When TiCoGe [P-62m] is calculated with TM, the density of states N(E) averaged over approximately E<sub>F</sub> ± 0.2 eV is 0.696 states/eV per atom, the DOS spin polarization near E<sub>F</sub> is 16.93 % and the maximum local spin moment is 0.312 μ_B. When Ba<sub>2</sub>FePbO<sub>6</sub> [Fm-3m] is calculated with LAK (remark: not the ground state), the density of states N(E) averaged over approximately E<sub>F</sub> ± 0.2 eV is 0.118 states/eV per atom, the DOS spin polarization near E<sub>F</sub> is 95.83 % and the maximum local spin moment is 3.523 μ_B. We ran AM05 on Fe<sub>3</sub>N<sub>2</sub> [R-3c] (parallel spins) and found that its density of states N(E) averaged over approximately E<sub>F</sub> ± 0.2 eV is 1.033 states/eV per atom, its DOS spin polarization near E<sub>F</sub> is -36.04 % and its maximum local spin moment is 0.446 μ_B. When CrRh<sub>2</sub> [I4/mmm] is calculated with TM, the density of states N(E) averaged over approximately E<sub>F</sub> ± 0.2 eV is 1.016 states/eV per atom and the average Fermi velocity is 4.303 10⁵ m/s. We ran LDA on Ag<sub>6</sub>CdIn [P4/mmm] and found that its density of states N(E) averaged over approximately E<sub>F</sub> ± 0.2 eV is 0.288 states/eV per atom. We ran PBEsol on MnFe5Al4 [P4/mmm] (remark: doubtful) and found that its density of states N(E) averaged over approximately E<sub>F</sub> ± 0.2 eV is 1.116 states/eV per atom, its DOS spin polarization near E<sub>F</sub> is 32.51 %, its maximum local spin moment is 1.854 μ_B, its magnetocrystalline anisotropy energy E<sub>MCA</sub> (positive favors an easy axis) is -0.010 meV atom⁻¹, its magnetocrystalline anisotropy constant K (K > 0 for an easy axis) is -0.146 MJ/m³ and its orbital magnetic moment μ<sub>L</sub> of the most magnetic species is 0.013 μ_B. When ordered SrHg<sub>1.5</sub>Zn<sub>0.5</sub>Ga<sub>2</sub> [P-4m2] is calculated with HSE06, the density of states N(E) averaged over approximately E<sub>F</sub> ± 0.2 eV is 0.309 states/eV per atom. We ran r²SCAN on Cr<sub>3</sub>Fe<sub>2</sub>Pt [P3m1] (remark: doubtful) and found that its density of states N(E) averaged over approximately E<sub>F</sub> ± 0.2 eV is 0.903 states/eV per atom, its DOS spin polarization near E<sub>F</sub> is 3.29 % and its maximum local spin moment is 3.115 μ_B. We ran PBEsol on B2 TiNi [Pm-3m] and found that its density of states N(E) averaged over approximately E<sub>F</sub> ± 0.2 eV is 1.374 states/eV per atom and its average Fermi velocity is 3.456 10⁵ m/s. When SrPtAu4 [P-6m2] is calculated with PBEsol+SOC, the density of states N(E) averaged over approximately E<sub>F</sub> ± 0.2 eV is 0.266 states/eV per atom. When AuCuAs2O2Se2 [P-4m2] is calculated with WC, the density of states N(E) averaged over approximately E<sub>F</sub> ± 0.2 eV is 0.121 states/eV per atom. We ran revTPSS on UWN4 [P4/mmm] (+1.5% biaxial strain in the (001) plane) and found that its density of states N(E) averaged over approximately E<sub>F</sub> ± 0.2 eV is 0.462 states/eV per atom. We ran PBEsol on MnCoP [P4/nmm] and found that its density of states N(E) averaged over approximately E<sub>F</sub> ± 0.2 eV is 0.558 states/eV per atom, its DOS spin polarization near E<sub>F</sub> is -24.25 %, its maximum local spin moment is 2.504 μ_B, its magnetocrystalline anisotropy energy E<sub>MCA</sub> (positive favors an easy axis) is -0.079 meV atom⁻¹, its magnetocrystalline anisotropy constant K (K > 0 for an easy axis) is -1.151 MJ/m³ and its orbital magnetic moment μ<sub>L</sub> of the most magnetic species is 0.011 μ_B. We ran TPSS on Ta<sub>5</sub>Ag<sub>3</sub> [C2/m] ((010) plane strained biaxially by +1.6%) and found that its density of states N(E) averaged over approximately E<sub>F</sub> ± 0.2 eV is 0.858 states/eV per atom. When In2AlSe4 [I-4] (-1.5% biaxial strain in the (001) plane) is calculated with PBEsol, the density of states N(E) averaged over approximately E<sub>F</sub> ± 0.2 eV is 0.331 states/eV per atom, the strain energy E<sub>s</sub> is 0.756 meV atom⁻¹ and the mean biaxial stress (tension positive) is -0.275 GPa. We ran HSE06 on Co<sub>3</sub>FePdNi<sub>3</sub> [P4mm] and found that its density of states N(E) averaged over approximately E<sub>F</sub> ± 0.2 eV is 0.405 states/eV per atom, its DOS spin polarization near E<sub>F</sub> is -48.29 % and its maximum local spin moment is 3.355 μ_B. When VClBr<sub>3</sub> [Pmn2<sub>1</sub>] (1 GPa) is calculated with r2SCAN+D3(BJ) (remark: doubtful: the run may have ended in a false, metastable or unconverged electronic or spin state), the density of states N(E) averaged over approximately E<sub>F</sub> ± 0.2 eV is 0.870 states/eV per atom and the maximum local spin moment is 1.130 μ_B. We ran vdW-DF on Cu<sub>6</sub>AlGe [P4/mmm] and found that its density of states N(E) averaged over approximately E<sub>F</sub> ± 0.2 eV is 0.291 states/eV per atom. When HfCuZn [P-62m] is calculated with v2-sregTM, the density of states N(E) averaged over approximately E<sub>F</sub> ± 0.2 eV is 0.628 states/eV per atom. We ran BEEF-vdW on UNiSn<sub>2</sub> [P4/nmm] (remark: not the ground state) and found that its density of states N(E) averaged over approximately E<sub>F</sub> ± 0.2 eV is 1.194 states/eV per atom, its DOS spin polarization near E<sub>F</sub> is 47.30 % and its maximum local spin moment is 2.296 μ_B. We ran PBEsol on CrOs<sub>3</sub> [Pmmn] and found that its density of states N(E) averaged over approximately E<sub>F</sub> ± 0.2 eV is 0.793 states/eV per atom, its modulus of rigidity (Hill average) is 232.0 GPa, its modulus of elasticity (Hill average) is 581.1 GPa, its Poisson's ratio (Voigt–Reuss–Hill average) is 0.252, its isotropic aggregate V<sub>P</sub> is 6.003 km s⁻¹ and its transverse sound velocity v<sub>t</sub> of the polycrystalline aggregate is 3.455 km s⁻¹. When WNb<sub>2</sub>S<sub>3</sub>Se<sub>3</sub> [P3m1] is calculated with r2SCAN+rVV10, the density of states N(E) averaged over approximately E<sub>F</sub> ± 0.2 eV is 0.534 states/eV per atom. When ScIr<sub>2</sub>Hf [Fm-3m] is calculated with PBEsol, the density of states N(E) averaged over approximately E<sub>F</sub> ± 0.2 eV is 0.775 states/eV per atom and the average Fermi velocity is 4.918 10⁵ m/s. We ran rVV10 on Bi4SeS2 [R-3m] and found that its density of states N(E) averaged over approximately E<sub>F</sub> ± 0.2 eV is 0.183 states/eV per atom.